At the r2SCAN shifted to the HSE06 gap level, KGdP4O12 [C2/c] shows a refractive index at 589 nm (along b) of 1.58, a refractive index at 589 nm (at 8° from a) of 1.58 and a refractive index at 589 nm (nearly perpendicular to the ab plane) of 1.60. According to r2SCAN+rVV10 shifted to the HSE06 gap, C9H15NO3 [P21, No. 4] has a refractive index at 589 nm (at 33° from a) of 1.56, a refractive index at 589 nm (along b) of 1.58 and a refractive index at 589 nm (at 33° from c) of 1.64. At the r2SCAN+rVV10 shifted to the HSE06 gap level, K2Zn2MnTe4 [C2/m] shows a refractive index at 589 nm (perpendicular to the ab plane) of 2.63, a refractive index at 589 nm (along b) of 2.77 and a refractive index at 589 nm (along a) of 2.83. According to r2SCAN+rVV10 shifted to the HSE06 gap, C10H18BaN2O18 [C2/m, No. 12] has a refractive index at 589 nm (nearly perpendicular to the bc plane) of 1.49, a refractive index at 589 nm (at 3° from c) of 1.62 and a refractive index at 589 nm (along b) of 1.73.